Computed values

formula & space group & system & theory & lowest direct HSE06+G0W0 bandgap [eV] & difference between the lowest direct and fundamental band gaps (E_dir − E_g) from G₀W₀ on top of HSE06 [eV] \\
\hline
K2PdBrF3 & Pmc21 & - & G0W0@HSE06 & 4.79 & 0.01 \\
LaCoH6 & R-3m & - & G0W0@HSE06 & 3.43 & 0.10 \\
LiTiPtIn & F-43m & start: HSE06 & G0W0@HSE06 & 1.61 & 0.40 \\
rhombohedral cesium lead trifluoride & - & - & G0W0@HSE06 & 6.71 & 0.03 \\
Ba7O2(O2)5 & Cmcm & - & G0W0@HSE06 & 4.37 & 0.00 \\
double perovskite Ba2InSbO6 & - & - & G0W0@HSE06 & 3.69 & 0.00 \\
tantalum tetrachloride & C2/m & - & G0W0@HSE06 & 3.27 & 0.01 \\
AgBiSnSe3 & P3m1 & start: HSE06 & G0W0@HSE06 & 0.75 & 0.26 \\